Computed values

When tetragonal BeTe2Zn [P-4m2] is calculated with DFT-HSE06, the computed bandgap energy is 2.53 eV. We ran r2SCAN+U, with Eu²⁺ and U = 5 eV on trigonal EuNaO4P [P3m1] and found that its lowest empty 4f level in r2SCAN+U is 12.5 eV and its uppermost filled 4f level position calculated with r2SCAN + Hubbard U is 2.1 eV.